Simulation summary

amorphous InGaZnO4 (cooled at 270 K/ps) by r2SCAN (remark: a learned potential made the glass) => mean coordination number of O 3.48